DFT-r2SCAN predicts that Heusler CrFe₂Ga has a maximum sphere-projected spin moment of 2.53 μB.
DFT-r2SCAN gives La3MgAg (Cmcm) a formation energy from the elements of -0.11 eV atom⁻¹.
r2SCAN+rVV10 gives HgSSn (P2₁/m, No. 11) a rigidity modulus of 8.2 GPa, a Young's modulus E of 21.7 GPa, a lateral contraction ratio ν of 0.33, a density of 7.11 g/cm^3, a bulk modulus of elasticity of 20.2 GPa and an elastic anisotropy index Aᵁ of 1.6.
r2SCAN+U predicts that F₈NaPb₂V (P1̄, No. 2) has a volume per atom of 14.8 A^3/atom.
DFT-r2SCAN gives CaGdCuSe2S (Cmcm) a hole effective mass along the a axis of 0.94 m_e, a hole mass parallel to the c-axis of 1.1 m_e and a hole eff. mass (b direction) of 1.4 m_e.
DFT-r2SCAN gives As₂NbTi (P3̄m1, No. 164) an unsigned quadrupole coupling constant (QCC) of Nb of 59.4 MHz, a highest Nb NQR frequency of 9.89 MHz, an As-site V_zz of -0.45 ×10²¹ V/m², an EFG asymmetry parameter η at the As site of 0.02, an unsigned quadrupole coupling constant (QCC) of As of 3.38 MHz and a highest As NQR frequency of 1.69 MHz.
r2SCAN+U+rVV10 gives Cl₆InNiTl (P312, No. 149) an average electron effective mass of 11.00 m_e.
r2SCAN+rVV10 gives AsBaRbS₄ (P2₁/m, No. 11) a calculated smallest direct gap of 2.14 eV.
DFT-r2SCAN gives Bi3Al5O12 (Ia-3d) a calculated rate of change of the minimum vertical gap with the natural logarithm of volume of -2.06 eV and a bulk modulus of elasticity of 175 GPa.
DFT-r2SCAN predicts that Tl4CdV5O15Cl (P4) has a stiffness coefficient c16 of 1.8 GPa.
DFT-r2SCAN predicts that CoNi₂W (Cmcm, No. 63) has a DOS at E_F with SOC of 0.50 per eV per atom and a binding energy per atom relative to free atoms (SOC included) of 5.31 eV atom⁻¹.
r2SCAN+U+rVV10 predicts that CsK2FeCl5 (I4/mcm) has a volume per atom of 28.7 A^3/atom.
DFT-r2SCAN gives As₂MgZr (R3̄m, No. 166) a calculated electronic band gap of 0.00 eV.
DFT-r2SCAN gives Cs₂KO₁₂Pu₃ (R3̄m, No. 166) a formation energy from the elements of -2.40 eV atom⁻¹.
DFT-r2SCAN gives ordered Hf₀.₇₅Ti₀.₂₅Zn₃ (P4/mmm, No. 123) a g(E_F) of 0.56 per eV per atom.
DFT-r2SCAN predicts that SrLa2Rh (R3m) has a nearest-neighbour La–Rh distance of 2.86 angstrom and a d_NN(Sr–Sr) of 4.21 angstrom.
DFT-r2SCAN gives B₆Fe₂₁Ta₂ (Fm3̄m, No. 225) a magnitude of the spin contribution to the tantalum magnetic moment in the presence of SOC of 0.60 μB, a magnitude of the spin contribution to the boron magnetic moment in the presence of SOC of 0.20 μB and a total spin mag. moment incl. SO coupling of 46.88 μB per formula unit.
r2SCAN+rVV10 predicts that Ni₂PdTe₆ (P3̄1m, No. 162) has a Ni 3d electron count per atom (filled states) of 8.8, an occupied Ni 3d band centre relative to E_F of -2.52 eV, a Pd 4d electron count per atom (filled states) of 9.1, an occupied Pd 4d band centre relative to E_F of -3.87 eV, a Te 5s electron count per atom (filled states) of 1.9 and an occupied Te 5s band centre relative to E_F of -11.77 eV.
DFT-r2SCAN gives O₆PbRu₂ (P3̄1m, No. 162) a density-of-states mass of conduction electrons of 4.0 m_e, an effective DOS N_c (T = 300 K) of 2e+20 cm⁻³, an energy distance to the next-lowest conduction band with the same spin orientation of 0.09 eV, a hole eff. mass of 0.72 m_e, a density of states effective mass of holes of 0.70 m_e and a valence band effective density of states N_v at 300 K of 1.5e+19 cm⁻³.
r2SCAN+rVV10 predicts that SbSeTe (C2/m, No. 12) has a reflectivity (450 nm) of 58 %, a reflectivity (550 nm) of 54 %, a reflectivity (633 nm) of 49 % and a reflectivity (650 nm) of 47 %.
DFT-r2SCAN gives Ca₃InPt₃ (Cmcm, No. 63) an In-site V_zz of 24.6 ×10²¹ V/m², an EFG asymmetry parameter η at the In site of 0.29, an unsigned quadrupole coupling constant (QCC) of In of 460 MHz and a highest In NQR frequency of 76.1 MHz.
DFT-r2SCAN gives CaF₈Na₂Pa (I4̄m2, No. 119) a Pa 6d electron count per atom (filled states) of 1.1, a normalized first moment of the occupied Pa 6d projected density of states about the VBM of -7.69 eV, a Pa 5f electron count per atom (filled states) of 1.6, a normalized first moment of the occupied Pa 5f projected density of states about the VBM of -2.65 eV, a F 2p electron count per atom (filled states) of 5.6 and a normalized first moment of the occupied F 2p projected density of states about the VBM of -6.62 eV.
r2SCAN+rVV10 gives SeSnTe (Pnma, No. 62) a total solar absorptance of an opaque surface of 51 %, a T_lum (film thickness 10 nm) of 33 %, a width of the hyperbolic region of 0.00 eV and an average interband dielectric loss factor ε″ over the 800–2500 nm band of 22.
r2SCAN+U gives F₇Na₃W (Cm, No. 8) an E_VBM − E_VBM(opposite spin) of 2.96 eV and an absolute difference between majority- and minority-spin CBM energies of 0.24 eV.
r2SCAN+rVV10 shifted to the HSE06 gap predicts that NpRb₃Sc₂Te₆ (C2/m, No. 12) has a calculated excess of the optical onset over the energy gap of 0.27 eV, a direct absorption edge (α = 10 μm⁻¹) of 2.20 eV, an optical absorption coefficient for vertical transitions at a wavelength of 589 nm of 6.2 per μm and a maximum theoretical PV efficiency for a 0.5-micrometer-thick absorber (direct absorption only) of 22.4 %.
DFT-r2SCAN gives FGaO (Fddd, No. 70) an average electron effective mass of 0.30 m_e.
r2SCAN shifted to the HSE06 gap + spin-orbit coupling gives Cs₂Mg₂Po₃ (C2/m, No. 12) a calculated excess of the optical onset over the energy gap of 0.21 eV, a direct absorption edge (α = 10 μm⁻¹) of 2.73 eV, an optical absorption coefficient for vertical transitions at a wavelength of 589 nm of 3.6 per μm and a maximum theoretical PV efficiency for a 0.5-micrometer-thick absorber (direct absorption only) of 25.5 %.
DFT-r2SCAN predicts that AgLa₃ (Imm2, No. 44) has an ε_2^inter(0.5 eV) of 153, an ε_2^inter(0.75 eV) of 87, an ε_2^inter(1 eV) of 46, an ε_2^inter(1.25 eV) of 37, an ε_2^inter(1.5 eV) of 35 and an ε_2^inter(2 eV) of 18.
DFT-r2SCAN predicts that CdCsH₆Rh (P312, No. 149) has an energy offset between the first and second valence bands of 0.00 eV.
DFT-r2SCAN predicts that Zr5Ir2 (C2/c) has a DOS at E_F with SOC of 0.67 per eV per atom and a binding energy per atom relative to free atoms (SOC included) of 6.39 eV atom⁻¹.
DFT-r2SCAN gives Ba₂PtSn₃ (Pmm2, No. 25) (remark: metallic, and in good metals electrons carry most of the heat) a Pugh's ratio B/G of 2.07, a speed of sound (longitudinal) of 3.21 km/s, a S-wave velocity V_S of 1.74 km/s, a Debye sound velocity v_D of 1.94 km/s, a Debye temperature T_D of 180 K and a theoretical minimum κ_L of 0.36 W/(m·K).
DFT-HSE06 predicts that FrLiMgS₂ (I4̄m2, No. 119) has a calculated smallest direct gap of 4.27 eV, a calculated energy gap including spin-orbit interaction of 4.17 eV and a calculated minimum vertical band gap in the presence of SOC of 4.17 eV.